Simulation summary

Calculations on the reaction Cl* + H* → HCl(g) (recombinative desorption) at neighbouring atoms of two dimers in one row (Si-Cl and Ge-H) on otherwise clean pseudomorphic Si<sub>0.5</sub>Ge<sub>0.5</sub>(001)-2×1 on Si (−2.0% in-plane strain) (in-plane supercell area 2.36 nm²) with transition-state theory on HSE06-D3(BJ)//r²SCAN+rVV10 (remark: r2SCAN+rVV10 missed its lab check on barriers; one random arrangement of the alloy; the products lie above the transition state; the saddle may be that of another motion) yield a decadic logarithm of the kinetic constant for passing over the barrier, k in s⁻¹, at 400 °C of 0.7, a decadic logarithm of the kinetic constant for passing over the barrier, k in s⁻¹, at 600 °C of 3.7, a decadic logarithm of the kinetic constant for passing over the barrier, k in s⁻¹, at 800 °C of 5.6 and a decadic logarithm of the kinetic constant for passing over the barrier, k in s⁻¹, at 1000 °C of 6.8.

With transition-state theory on rev-vdW-DF2//r²SCAN+rVV10, we obtain for the reaction O-H* + TaCl5 → O-TaCl4* + HCl (first ligand exchange) on hydroxylated (101) surface of α-cristobalite SiO<sub>2</sub>, 4.9 OH nm⁻², all single silanols (in-plane supercell area 1.63 nm²) (remark: r2SCAN+rVV10 missed its lab check on barriers; the products lie above the transition state) a lg(k/s⁻¹), adsorbed state → TS, at 400 °C of 9.2.

Calculations on the reaction SiH2* → SiH* + H* (decomposition of an adsorbed fragment; the group's H moves to a surface Si atom that is two bonds from its site) bridging the two atoms of one dimer (Si and Si) on otherwise clean Si(001)-2×1, strained by +1.5% in its plane (2.44 nm² cell) with transition-state theory on r²SCAN+rVV10 (remark: this method missed its lab check on barriers; the path was followed in a higher electronic state) yield a decadic logarithm of the kinetic constant for passing over the barrier, k in s⁻¹, at 400 °C of 4.2, a decadic logarithm of the kinetic constant for passing over the barrier, k in s⁻¹, at 600 °C of 6.2, a decadic logarithm of the kinetic constant for passing over the barrier, k in s⁻¹, at 800 °C of 7.5 and a decadic logarithm of the kinetic constant for passing over the barrier, k in s⁻¹, at 1000 °C of 8.3.

Calculations on the reaction C (second layer) + Si (top layer) → C (top layer) + Si (second layer) (direct exchange between the top two layers; the two bonded atoms swap places directly, with no adatom or vacancy to help) on Si(001)-(2×1):Cl (in-plane supercell area 2.36 nm²) with transition-state theory on RPBE//r²SCAN+rVV10 (remark: not checked against measurements) yield a decadic logarithm of the kinetic constant for passing over the barrier, k in s⁻¹, at 400 °C of -9.9, a decadic logarithm of the kinetic constant for passing over the barrier, k in s⁻¹, at 600 °C of -4.5, a decadic logarithm of the kinetic constant for passing over the barrier, k in s⁻¹, at 800 °C of -1.2 and a decadic logarithm of the kinetic constant for passing over the barrier, k in s⁻¹, at 1000 °C of 1.1.

With transition-state theory on HSE06-D3(BJ)//r²SCAN+rVV10 with a ωB97M-V cluster correction, we obtain for the reaction H* + H* → H2(g) (recombinative desorption) at neighbouring atoms of two dimers in one row (Ge-H and Ge-H) on H-covered Ge(001)-2×1, strained by +1.5% in its plane (2.64 nm² cell) (remark: r2SCAN+rVV10 missed its lab check on barriers) a decadic logarithm of the kinetic constant for passing over the barrier, k in s⁻¹, at 300 °C of -5.8, a decadic logarithm of the kinetic constant for passing over the barrier, k in s⁻¹, at 400 °C of -3.0 and a decadic logarithm of the kinetic constant for passing over the barrier, k in s⁻¹, at 500 °C of -0.9.